Computed values

Within r²SCAN, rhombohedral ordered Ba2Ge0.5Si0.5 (space group R-3m) is found to have a per-atom electron population of the occupied Si(3p) states of 4.4 and a silicon 3p band centre (filled states only, valence band top at zero) of -0.84 eV. PbPdH2F8 (space group C2/m) was studied in r2SCAN+rVV10, where its per-atom electron population of the occupied H(1s) states equals 0.3, its hydrogen 1s band centre (filled states only, valence band top at zero) equals -7.04 eV, its per-atom electron population of the occupied F(2p) states equals 5.5 and its fluorine 2p band centre (filled states only, valence band top at zero) equals -3.29 eV. cubic rubidium lead protactinium oxide (Rb4PbPa3O12) (space group Im-3m) was studied in r²SCAN, where its per-atom electron population of the occupied Rb(4p) states equals 5.9, its centre of gravity of the occupied Rb 4p states with respect to the Fermi energy equals -8.69 eV, its per-atom electron population of the occupied Pb(6s) states equals 1.0, its centre of gravity of the occupied Pb 6s states with respect to the Fermi energy equals -6.47 eV, its per-atom electron population of the occupied Pb(6p) states equals 0.9 and its centre of gravity of the occupied Pb 6p states with respect to the Fermi energy equals -2.96 eV. Within r²SCAN, tetragonal nickel gallium germanide (Ni12Ga3Ge) (space group P4/mmm) is found to have a per-atom electron population of the occupied Ge(4s) states of 1.5, a centre of gravity of the occupied Ge 4s states with respect to the Fermi energy of -9.71 eV, a per-atom electron population of the occupied Ge(4p) states of 3.0 and a centre of gravity of the occupied Ge 4p states with respect to the Fermi energy of -4.95 eV. CeGdO2Te (space group I4mm) was studied in r²SCAN, where its per-atom electron population of the occupied Ce(5d) states equals 1.4, its cerium 5d band centre (filled states only, valence band top at zero) equals -4.88 eV, its per-atom electron population of the occupied Ce(4f) states equals 1.2, its cerium 4f band centre (filled states only, valence band top at zero) equals -0.53 eV, its per-atom electron population of the occupied Gd(5d) states equals 1.4 and its gadolinium 5d band centre (filled states only, valence band top at zero) equals -4.87 eV. rhombohedral CaAu2Zn2Ga2 intermetallic (space group R-3m) was studied in r²SCAN, where its per-atom electron population of the occupied Ga(4p) states equals 2.9 and its centre of gravity of the occupied Ga 4p states with respect to the Fermi energy equals -2.97 eV. Within r²SCAN, orthorhombic Y5Mg4Pd2 intermetallic (space group Pbam) is found to have a per-atom electron population of the occupied Y(4d) states of 2.3, a centre of gravity of the occupied Y 4d states with respect to the Fermi energy of -1.47 eV, a per-atom electron population of the occupied Pd(4d) states of 9.3 and a centre of gravity of the occupied Pd 4d states with respect to the Fermi energy of -3.54 eV. Within r²SCAN, tetragonal Ti4PdIn intermetallic (space group P4/mmm) is found to have a per-atom electron population of the occupied In(5p) states of 2.5 and a centre of gravity of the occupied In 5p states with respect to the Fermi energy of -3.08 eV. Within r2SCAN+rVV10, triclinic C6H14O2S2 (space group P-1) is found to have a per-atom electron population of the occupied S(3p) states of 2.8 and a sulfur 3p band centre (filled states only, valence band top at zero) of -4.67 eV. Within r²SCAN, MgTiPt2Sb2 (space group I-42d) is found to have a per-atom electron population of the occupied Sb(5p) states of 3.8 and an antimony 5p band centre (filled states only, valence band top at zero) of -3.89 eV. BaAu2Sn2 (space group I4/mmm) was studied in r²SCAN, where its per-atom electron population of the occupied Ba(5p) states equals 6.0, its centre of gravity of the occupied Ba 5p states with respect to the Fermi energy equals -13.75 eV, its per-atom electron population of the occupied Au(5d) states equals 9.7, its centre of gravity of the occupied Au 5d states with respect to the Fermi energy equals -4.71 eV, its per-atom electron population of the occupied Sn(5s) states equals 1.6 and its centre of gravity of the occupied Sn 5s states with respect to the Fermi energy equals -7.38 eV. tetragonal CaSi2 (calcium disilicide) (space group I4_1/amd) was studied in r²SCAN, where its per-atom electron population of the occupied Si(3p) states equals 3.3 and its centre of gravity of the occupied Si 3p states with respect to the Fermi energy equals -3.75 eV. LaAu3Al4 (space group P4/mmm) was studied in r²SCAN, where its per-atom electron population of the occupied La(5d) states equals 2.1, its centre of gravity of the occupied La 5d states with respect to the Fermi energy equals -2.39 eV, its per-atom electron population of the occupied La(4f) states equals 0.2, its centre of gravity of the occupied La 4f states with respect to the Fermi energy equals -1.79 eV, its per-atom electron population of the occupied Au(5d) states equals 9.5 and its centre of gravity of the occupied Au 5d states with respect to the Fermi energy equals -5.73 eV. Within r²SCAN, orthorhombic titanium nickel silicide (Ti3Ni4Si4) (space group Immm) is found to have a per-atom electron population of the occupied Ti(3d) states of 3.0, a centre of gravity of the occupied Ti 3d states with respect to the Fermi energy of -2.27 eV, a per-atom electron population of the occupied Ni(3d) states of 8.9, a centre of gravity of the occupied Ni 3d states with respect to the Fermi energy of -2.74 eV, a per-atom electron population of the occupied Si(3p) states of 3.2 and a centre of gravity of the occupied Si 3p states with respect to the Fermi energy of -4.04 eV. tetragonal ScTi2In4 intermetallic (space group I4/mmm) was studied in r²SCAN, where its per-atom electron population of the occupied In(5p) states equals 2.4 and its centre of gravity of the occupied In 5p states with respect to the Fermi energy equals -2.97 eV. tetragonal Nb2Ac3N5S2 (space group I4/mmm) was studied in r²SCAN, where its per-atom electron population of the occupied Ac(6d) states equals 1.3, its actinium 6d band centre (filled states only, valence band top at zero) equals -3.07 eV, its per-atom electron population of the occupied Ac(5f) states equals 0.4, its actinium 5f band centre (filled states only, valence band top at zero) equals -2.44 eV, its per-atom electron population of the occupied Nb(4d) states equals 2.8 and its niobium 4d band centre (filled states only, valence band top at zero) equals -3.89 eV. Within r2SCAN+U, triclinic FeCr3P6O24 (space group P1) is found to have a per-atom electron population of the occupied O(2p) states of 4.9 and a centre of gravity of the occupied O 2p states with respect to the Fermi energy of -3.27 eV. Au6GaGe2 (space group C2/m) was studied in r²SCAN, where its per-atom electron population of the occupied Ge(4s) states equals 1.7, its centre of gravity of the occupied Ge 4s states with respect to the Fermi energy equals -8.37 eV, its per-atom electron population of the occupied Ge(4p) states equals 2.7 and its centre of gravity of the occupied Ge 4p states with respect to the Fermi energy equals -3.88 eV. TiMn2B4 (space group Immm) was studied in r²SCAN, where its per-atom electron population of the occupied Ti(3d) states equals 2.9, its centre of gravity of the occupied Ti 3d states with respect to the Fermi energy equals -3.16 eV, its per-atom electron population of the occupied Mn(3d) states equals 5.7, its centre of gravity of the occupied Mn 3d states with respect to the Fermi energy equals -2.53 eV, its per-atom electron population of the occupied B(2p) states equals 2.6 and its centre of gravity of the occupied B 2p states with respect to the Fermi energy equals -4.98 eV. NaAgZn2Cl6 (space group C2/c) was studied in r2SCAN+rVV10, where its per-atom electron population of the occupied Ag(4d) states equals 9.9, its silver 4d band centre (filled states only, valence band top at zero) equals -1.53 eV, its per-atom electron population of the occupied Zn(3d) states equals 10, its zinc 3d band centre (filled states only, valence band top at zero) equals -6.22 eV, its per-atom electron population of the occupied Cl(3p) states equals 5.7 and its chlorine 3p band centre (filled states only, valence band top at zero) equals -2.82 eV. Within r²SCAN, monoclinic potassium lithium neptunium sulfide (K2LiNpS4) (space group P2/m) is found to have a per-atom electron population of the occupied K(3p) states of 6.0, a potassium 3p band centre (filled states only, valence band top at zero) of -13.40 eV, a per-atom electron population of the occupied Np(6d) states of 2.5, a per-atom electron population of the occupied Np(5f) states of 3.9, a neptunium 5f band centre (filled states only, valence band top at zero) of -1.12 eV and a per-atom electron population of the occupied S(3p) states of 4.7. Within r²SCAN, hexagonal Ti5Ge3C (space group P6_3/mcm) is found to have a per-atom electron population of the occupied Ti(3d) states of 2.9, a centre of gravity of the occupied Ti 3d states with respect to the Fermi energy of -2.00 eV, a per-atom electron population of the occupied Ge(4s) states of 1.4, a centre of gravity of the occupied Ge 4s states with respect to the Fermi energy of -9.12 eV, a per-atom electron population of the occupied Ge(4p) states of 3.2 and a centre of gravity of the occupied Ge 4p states with respect to the Fermi energy of -3.09 eV. Within r²SCAN, orthorhombic YGa5 intermetallic (space group Cmmm) is found to have a per-atom electron population of the occupied Y(4d) states of 2.4, a centre of gravity of the occupied Y 4d states with respect to the Fermi energy of -2.83 eV, a per-atom electron population of the occupied Ga(4s) states of 1.1, a centre of gravity of the occupied Ga 4s states with respect to the Fermi energy of -5.88 eV, a per-atom electron population of the occupied Ga(4p) states of 1.9 and a centre of gravity of the occupied Ga 4p states with respect to the Fermi energy of -3.94 eV. Within r²SCAN, orthorhombic YMgPt2Ga4 intermetallic (space group Amm2) is found to have a per-atom electron population of the occupied Y(4d) states of 2.1, a centre of gravity of the occupied Y 4d states with respect to the Fermi energy of -3.01 eV, a per-atom electron population of the occupied Pt(5d) states of 9.0, a centre of gravity of the occupied Pt 5d states with respect to the Fermi energy of -3.92 eV, a per-atom electron population of the occupied Ga(4s) states of 1.1 and a centre of gravity of the occupied Ga 4s states with respect to the Fermi energy of -6.83 eV.